| Compound | Space group | Theory | Result |
|---|---|---|---|
| Ba2Cu2S3 | C2/m | r²SCAN + spin-orbit coupling | spin-splitting energy ΔE (VB) 0.00 meV; α (VB spin splitting) 0.00 eV Å; spin splitting Δ_CB 0.00 meV; CB spin-splitting coefficient α 0.00 eV Å |
| Cs2Li2SiO4 | #2 | r²SCAN + spin-orbit coupling | spin-splitting energy ΔE (VB) 0.00 meV; α (VB spin splitting) 0.00 eV Å; spin splitting Δ_CB 0.00 meV; CB spin-splitting coefficient α 0.00 eV Å |
| RbYTe2 | #194 | r²SCAN + spin-orbit coupling | spin-splitting energy ΔE (VB) 0.00 meV; α (VB spin splitting) 0.00 eV Å; spin splitting Δ_CB 0.00 meV; CB spin-splitting coefficient α 0.00 eV Å |
| Ag2HgO2 | #96 | r²SCAN + spin-orbit coupling | spin-splitting energy ΔE (VB) 0.00 meV; spin splitting Δ_CB 0.00 meV |
| Ba4Si2Te5Se3 | #1 | r²SCAN + spin-orbit coupling | spin-splitting energy ΔE (VB) 0.00 meV; spin splitting Δ_CB 5 meV |
| Ra(OH)Br·2H2O | #129 | r²SCAN + spin-orbit coupling | spin-splitting energy ΔE (VB) 0.00 meV; α (VB spin splitting) 0.00 eV Å; spin splitting Δ_CB 0.00 meV; CB spin-splitting coefficient α 0.00 eV Å |
| K3WO3F3 | R3 | r²SCAN + spin-orbit coupling | spin-splitting energy ΔE (VB) 0.00 meV; spin splitting Δ_CB 0.00 meV; CB spin-splitting coefficient α 0.06 eV Å |
| Ca2PdO4 | #55 | r²SCAN + spin-orbit coupling | spin-splitting energy ΔE (VB) 0.00 meV; α (VB spin splitting) 0.00 eV Å; spin splitting Δ_CB 0.00 meV; CB spin-splitting coefficient α 0.00 eV Å |
| C15H10N4O2 | #2 | r²SCAN + spin-orbit coupling | spin-splitting energy ΔE (VB) 0.00 meV; α (VB spin splitting) 0.00 eV Å; spin splitting Δ_CB 0.00 meV; CB spin-splitting coefficient α 0.00 eV Å |
| Ca2AuN | #160 | r²SCAN + spin-orbit coupling | spin-splitting energy ΔE (VB) 12 meV; spin splitting Δ_CB 60 meV; CB spin-splitting coefficient α 0.51 eV Å |
| CaSnTeO6 | #149 | r²SCAN + spin-orbit coupling | spin-splitting energy ΔE (VB) 6 meV; spin splitting Δ_CB 0.00 meV |
| Rb3NbTe2Se2 | #42 | r²SCAN + spin-orbit coupling | spin-splitting energy ΔE (VB) 3 meV; α (VB spin splitting) 0.06 eV Å; spin splitting Δ_CB 0.00 meV; CB spin-splitting coefficient α 0.09 eV Å |